Calculated properties

Pd₂Ge/AlGaAs₂ (110) Schottky contact / r2SCAN with HSE06 band edges (remark: this method failed a lab check: a barrier's change between two contacts on one III–V crystal; this method failed a lab check: a barrier's change between two nitrides or other such compounds on Si or Ge) / Schottky barrier Φn 0.934 eV / Schottky barrier Φp 0.805 eV